Simulation summary

- a single Os adatom on Ir(100): GGA-PBEsol (remark: the same calculation in r2SCAN+rVV10 missed its lab check on metal adatoms) adsorption energy from the free atom (negative if bound) -7.850 eV